DFT results

Crystal  Symmetry  Method  Remark  net spin moment [μB/atom]
As3Cs3CuNaSi  P-6, hexagonal  r²SCAN+rVV10  -  0.00
BiKPt  P213, cubic  r2SCAN  -  0.00
InMo3Se6  P-62m, hexagonal  r2SCAN  -  0.00
HgO8SmW2  P21/c, monoclinic  r²SCAN+rVV10  4f moments left out  0.00